tetragonal SnSi3 (tin silicide) [#115] by GW (G0W0@LDA) → calculated minimum direct band gap 0.870 eV
Al2B2N3As [Pmm2], on the lattice of Al2B2N3P by rev-vdW-DF2 → calculated minimum direct band gap 1.472 eV
orthorhombic Al2AsP [#31] by HSE06@PBE → calculated minimum direct band gap 2.035 eV
Ge2S3Se [P3m1], on the lattice of Sn2S3Se by optB88-vdW (remark: doubtful: the gap is so narrow that the bands may be crossed or inverted) → calculated minimum direct band gap 0.114 eV
Cs2SnPbCl3Br3 [Pm] by PBE+D3(BJ) → calculated minimum direct band gap 1.245 eV
rhombohedral CdCs2O6S2 [#166], at 3 GPa by DFT (LDA) → calculated minimum direct band gap 3.813 eV
rhombohedral BrCl3Li4 [#166], at 8 GPa by DFT-HSE06 → calculated minimum direct band gap 6.802 eV
monoclinic C6Si5Sn [#6], -1.5% biaxial strain in the (001) plane by PBE0@PBE → calculated minimum direct band gap 2.498 eV
tetragonal F2HK, +0.75% uniaxial strain along [100] by HSE06@PBE → calculated minimum direct band gap 9.102 eV
tetragonal BaSrHf2O6 (barium strontium hafnium oxide) [#123] by DFT-PBE → calculated minimum direct band gap 3.885 eV
Sn2BiNbO6, sheet, +1.6% biaxial strain in its plane by DFT-r2SCAN → calculated minimum direct band gap 3.116 eV
In3P2As [Imm2], +4.5% uniaxial strain along [100] by GLLB-SC → calculated minimum direct band gap 0.386 eV
tetragonal Na2ZnPbO4 (sodium zinc lead oxide) [#119], at 3 GPa by PBE+D3 → calculated minimum direct band gap 1.569 eV
orthorhombic In2SSe [#31] by DFT-PBE → calculated minimum direct band gap 1.481 eV
B2 KCl [Pm-3m], on the lattice of TlCl by B3PW91 → calculated minimum direct band gap 6.781 eV [expt.: unstrained KCl (NaCl type, Fm-3m): band gap = 8.5 eV]
tetragonal Ba2HfO4 (barium hafnium oxide) [#139] by DFT-PBEsol → calculated minimum direct band gap 3.558 eV